Computed values

We ran LAK on r2SCAN geometries on a Zn atom (bonded to 3 O; to 4 O without the defect; 2.44 Å from the defect) at an O vacancy (charge +2; the missing O was bonded to 1 In, 1 Ga and 2 Zn; nearest metals In at 2.2 Å, Ga at 2.4 Å, Zn at 2.4 Å, Zn at 2.5 Å and In at 3.6 Å) in a-InGaZnO4 (cooling rate 270 K/ps) (remark: such values missed their lab check; a learned potential made the glass) and found that its ⁶⁷Zn quadrupolar coupling constant C_Q is 53.3 MHz.